Within DFT-HSE06, a neutral aluminum antisite on the ruthenium site (Al$_{Ru}$) (next to 8 Al, 3 Ni and 3 Ru) in trigonal Al$_6$Ni$_3$CoRu$_2$ (P3m1) (simulation box of 48 atoms) is found to have a DOS near E$_F$ (about ±0.4 eV) of 0.289 states/eV per atom.
Within DFT-HSE06, La2Ni2Sn (P4/mbm) is found to have a DOS near E$_F$ (about ±0.4 eV) of 0.471 states/eV per atom.
Within v2-sregTM, a substitutional gallium impurity at the manganese site (Ga$_{Mn}$) in tetragonal MnN (I4/mmm) (1 of 16 replaced) is found to have a DOS near E$_F$ (about ±0.4 eV) of 0.409 states/eV per atom, a degree of spin polarisation around E$_F$ of -5.13 %, a total magnetization of the cell of 3.401 μ_B and a maximum local spin moment of 3.156 μ_B.
trigonal GaNi$_3$LaB (P$\bar{3}$1m) was studied in HISS, where its DOS near E$_F$ (about ±0.4 eV) equals 0.448 states/eV per atom.
Within DFT-PBEsol, a neutral Sb vacancy in Sc10Ga3Sb3 (P-62m) (32-atom cell) is found to have a DOS near E$_F$ (about ±0.4 eV) of 0.900 states/eV per atom.
Within rVV10, orthorhombic MnCuO$_2$F$_2$ (Cmmm) is found to have a DOS near E$_F$ (about ±0.4 eV) of 0.548 states/eV per atom, a degree of spin polarisation around E$_F$ of 53.93 % and a maximum local spin moment of 2.526 μ_B.
A substitutional gallium impurity at the zinc site (Ga$_{Zn}$) (12-fold site) in monoclinic Zn$_3$Cu$_2$Sc$_2$ (C2/m) (1 of 12 replaced) was studied in HSE03, where its DOS near E$_F$ (about ±0.4 eV) equals 0.497 states/eV per atom.
HfNbN2 (Pbcm) was studied in r2SCAN+SOC, where its DOS near E$_F$ (about ±0.4 eV) equals 0.297 states/eV per atom.